Calculated properties

Compound & System & Theory & Remark & Isotropic component of the ¹⁷O hyperfine tensor [MHz] & Smallest-magnitude ¹⁷O A-tensor principal component [MHz] & Intermediate-magnitude ¹⁷O A-tensor principal component [MHz] & Largest-magnitude principal value of the ¹⁷O hyperfine tensor [MHz] \\
\hline
amorphous InGaZnO4 (cooled at 3 K/ps) & O atom (neighbours Ga at 1.85 Å (which has 3 O), Ga at 1.90 Å (5 O), Zn at 1.98 Å (5 O); 3.13 Å from the defect) at an O vacancy (charge +1; the missing O was bonded to 1 In, 1 Ga and 2 Zn; nearest metals Ga at 1.8 Å, Zn at 2.1 Å, Zn at 2.5 Å, In at 2.6 Å and Ga at 3.5 Å) & LAK on r2SCAN geometries & not checked against measurements; a learned potential made the glass; it may ionize in a larger cell; this form is never the stable one in HSE06 & -56.1 & -46.2 & -46.4 & -75.9 \\